Computed values

| crystal | space group | method | remark | result |
|---|---|---|---|---|
| Cu$_2$Mn$_2$AsP | P4mm, no. 99 | GGA-PBEsol | not the ground state | mass density 7.705 g cm⁻³; average nearest-neighbour interatomic distance 2.302 angstrom; length of lattice vector a 3.425 angstrom; c-axis lattice parameter 6.300 angstrom; average nearest-neighbor distance at the 9-coordinate P site 2.404 angstrom |
| B2 PdZn | Pm$\bar{3}$m, no. 221 | GGA-PBEsol | - | mass density 10.43 g cm⁻³; average nearest-neighbour interatomic distance 2.610 angstrom; length of lattice vector a 3.013 angstrom; average nearest-neighbor distance at the 8-coordinate Pd site 2.610 angstrom |
| MnCoBi | Pnma | GGA-PBEsol | - | mass density 10.64 g cm⁻³; average nearest-neighbour interatomic distance 2.530 angstrom; length of lattice vector a 6.675 angstrom; lattice parameter b 3.974 angstrom; c-axis lattice parameter 7.594 angstrom; average nearest-neighbor distance at the 9-coordinate Bi site 2.783 angstrom |
| ordered CdS$_{0.875}$Se$_{0.125}$ | P3m1, no. 156 | GGA-PBEsol | - | mass density 4.990 g cm⁻³; average nearest-neighbour interatomic distance 2.525 angstrom; length of lattice vector a 4.136 angstrom; c-axis lattice parameter 27.02 angstrom; average nearest-neighbor distance at the 4-coordinate Cd site 2.533 angstrom |
| LiY$_3$Pd$_2$Cd$_2$ | R$\bar{3}$m, no. 166 | GGA-PBE | - | mass density 6.147 g cm⁻³; average nearest-neighbour interatomic distance 2.906 angstrom; length of lattice vector a 4.682 angstrom; c-axis lattice parameter 30.36 angstrom; average nearest-neighbor distance at the 6-coordinate Cd site 2.874 angstrom |
| Cu$_3$Sc$_2$AlO$_6$ | C2/m, no. 12 | GGA-PBE | - | mass density 4.607 g cm⁻³; average nearest-neighbour interatomic distance 1.909 angstrom; length of lattice vector a 5.423 angstrom; lattice parameter b 9.400 angstrom; c-axis lattice parameter 5.990 angstrom; lattice parameter β (conventional cell) 107.7 degrees |
| MoGeSi | I4mm | GGA-PBEsol | - | mass density 7.742 g cm⁻³; average nearest-neighbour interatomic distance 2.617 angstrom; length of lattice vector a 3.246 angstrom; c-axis lattice parameter 8.008 angstrom; average nearest-neighbor distance at the 10-coordinate Mo site 2.653 angstrom |
| TaNb$_6$P$_7$ | P$\bar{6}$m2, no. 187 | GGA-PBE | - | mass density 7.077 g cm⁻³; average nearest-neighbour interatomic distance 2.545 angstrom; length of lattice vector a 3.328 angstrom; c-axis lattice parameter 23.36 angstrom; average nearest-neighbor distance at the 6-coordinate P site 2.545 angstrom |
| ordered TiS$_{1.5}$Se$_{0.5}$ | P3m1, no. 156 | PBE+D3(BJ) | - | mass density 4.030 g cm⁻³; average nearest-neighbour interatomic distance 2.431 angstrom; length of lattice vector a 3.387 angstrom; c-axis lattice parameter 11.24 angstrom; average nearest-neighbor distance at the 6-coordinate Ti site 2.444 angstrom |
| ordered AlAs$_{0.75}$Sb$_{0.25}$ | Cm, no. 8 | GGA-PBEsol | - | mass density 3.863 g cm⁻³; average nearest-neighbour interatomic distance 2.481 angstrom; length of lattice vector a 13.60 angstrom; lattice parameter b 4.106 angstrom; c-axis lattice parameter 7.106 angstrom; lattice parameter β (conventional cell) 100.1 degrees |
| Re2SSe3 | P3m1 | PBE+D3(BJ) | - | mass density 9.631 g cm⁻³; average nearest-neighbour interatomic distance 2.482 angstrom; length of lattice vector a 3.180 angstrom; c-axis lattice parameter 12.63 angstrom; average nearest-neighbor distance at the 6-coordinate Re site 2.502 angstrom |
| InBBi$_2$ | R3m, no. 160 | r²SCAN | - | mass density 8.241 g cm⁻³; average nearest-neighbour interatomic distance 2.551 angstrom; length of lattice vector a 3.648 angstrom; c-axis lattice parameter 28.52 angstrom; average distance from the Bi site to its first coordination shell 2.330 angstrom |
| TiVS2Te2 | P3m1 | PBE+D3(BJ) | - | mass density 5.517 g cm⁻³; average nearest-neighbour interatomic distance 2.491 angstrom; length of lattice vector a 3.414 angstrom; c-axis lattice parameter 12.47 angstrom; average nearest-neighbor distance at the 6-coordinate Ti site 2.588 angstrom |
| Zr$_2$Fe$_4$SnC | P4/mmm, no. 123 | GGA-PBEsol | - | mass density 8.649 g cm⁻³; average nearest-neighbour interatomic distance 2.524 angstrom; length of lattice vector a 4.160 angstrom; c-axis lattice parameter 5.952 angstrom; average distance from the Zr site to its first coordination shell 2.667 angstrom |
| SrFe$_2$PbO$_6$ | P4/mmm, no. 123 | DFT-LDA | - | mass density 7.809 g cm⁻³; average nearest-neighbour interatomic distance 2.035 angstrom; length of lattice vector a 3.760 angstrom; c-axis lattice parameter 7.560 angstrom; average nearest-neighbor distance at the 12-coordinate Pb site 2.675 angstrom |
| ZrTa3Si4 | Pmm2 | GGA-PBE | - | mass density 9.318 g cm⁻³; average nearest-neighbour interatomic distance 2.662 angstrom; length of lattice vector a 3.443 angstrom; lattice parameter b 7.895 angstrom; c-axis lattice parameter 4.894 angstrom; average distance from the Ta site to its first coordination shell 2.882 angstrom |